hexagonal palladium silicide (Pd2Si) (space group #189), dissolved Hf, chemical potentials bounded by the elemental phases or spontaneous vacancy formation, competing compounds not considered / RPBE on r²SCAN geometries (remark: the same calculation in r2SCAN missed its lab check; this route is in doubt) / Q (V_Pd mechanism, equilibrium, Pd-rich, from the most stable site): 4.14 eV / equilibrium activation energy for diffusion by the Pd vacancy mechanism, relative to its most stable site (Si-rich limit): 1.61 eV